DFT results

orthorhombic CsSc2F7 (Cmmm), neutral point defect V_F (site 2 of 3), 30-atom supercell by HSE06 hybrid DFT -> calculated widest gap near the Fermi level 5.534 eV, calculated gap between filled and empty levels 1.945 eV, net spin moment of the cell 1 μB, largest spin moment on one atom 0.119 μB
Ag3HfF7 (Cm) by HSE06 hybrid DFT -> calculated widest gap near the Fermi level 3.940 eV, calculated gap between filled and empty levels 3.940 eV, shear modulus (Hill average) 11.20 GPa, Young's modulus (Hill average) 30.86 GPa, Poisson's ratio (Hill average) 0.377
Ba2ZnO2Cl2 (C2/m), Cd substituting for Zn, 1 in 6 by GW (G0W0@r2SCAN) -> calculated widest gap near the Fermi level 5.709 eV, calculated gap between filled and empty levels 5.709 eV
cubic Tl2PtCl6 (Fm-3m) by HSEsol -> calculated widest gap near the Fermi level 2.753 eV, calculated gap between filled and empty levels 2.753 eV